First-principles data

Within r²SCAN+rVV10, CuC3N3H4Cl [P-1] is found to have an effective mass of electrons of 2.90 m_e.
Within DFT-HSE06, BaMo6S8 [R-3] is found to have an effective mass of electrons of 0.88 m_e.